AgAlSiS4 in I-4, no. 82 was studied in DSH, where its theoretical smallest direct gap equals 4.718 eV. Mg3AgAl3Ge2 in P-62m was studied in optB88-vdW, where its density of states within about 0.2 eV of the Fermi level equals 0.302 states/eV per atom. Within hybrid DFT (HSE06), ZrNbMoPd in F-43m, no. 216 is found to have a lowest optical phonon at the zone centre (negative if imaginary) of 150.8 cm⁻¹. Co4Pd in Immm, no. 71 was studied in EAM (force field) (remark: without LO-TO splitting), where its top optical phonon equals 284 cm-1. Mg3CuAg2 in P4/mmm, no. 123 was studied in DFT (r2SCAN), where its resistivity from phonons at 300 K (in the basal plane) equals 4.002 μΩ cm, its resistivity from phonons at 300 K (along c) equals 4.371 μΩ cm, its electron-phonon coupling constant λ equals 0.245 and its electrons' mean free path at 300 K equals 23.80 nm. Within r²SCAN+D3(BJ), BiInSb2Se6 in Cm is found to have a lowest optical phonon at the zone centre (negative if imaginary) of 44.92 cm⁻¹. Within DFT (PBEsol), K2I3Cl in P-1, no. 2 is found to have a mean electronic relative permittivity of 4.233 and a long-wavelength refractive index (mean over directions) of 2.058. CuAuAl2O4 in P-6m2 (1 + 1 superlattice) was studied in DFT (PBEsol), where its mean electronic relative permittivity equals 7.295, its mean lattice thermal conductivity at 300 K equals 34.47 W/(m K), its lattice thermal conductivity across the c axis at 300 K equals 40.09 W/(m K), its lattice thermal conductivity along the c axis at 300 K equals 23.21 W/(m K), its mean lattice thermal conductivity at 300 K with a single isotope of each element equals 34.68 W/(m K) and its long-wavelength refractive index (mean over directions) equals 2.701.